DFT results

Task: estimate the r²SCAN result for BaZn2O3 (Immm).
Answer: electron effective mass 0.32 electron masses